DFT-r2SCAN gives Si<sub>4</sub>CN<sub>3</sub> (No. 65) a cell volume per atom of 9.1 Å³ per atom.
DFT-r2SCAN gives NbW<sub>4</sub>V<sub>5</sub> (No. 123) (on the lattice of NbW4Mo5) a mean density of states in a window of roughly ±0.2 eV centred on E<sub>F</sub> of 1.105 states/eV per atom.
PBEsol+DMFT gives Pd<sub>5</sub>SnAs<sub>2</sub> (No. 71) (on the lattice of Ni5SnAs2) a largest lasting magnetic moment of any d shell in the paramagnetic regime of 0.026 Bohr magnetons, a max. instantaneous d moment of 0.745 Bohr magnetons and a quasiparticle mass enhancement 1/Z of 1.019.
vdW-DF-C09 gives rhombohedral BiFeO3 (R3c) a CBM effective mass of 4.01 m₀.